[WC] Sc3Cu2Hg in P4/mmm: volume per atom = 17 Å³ per atom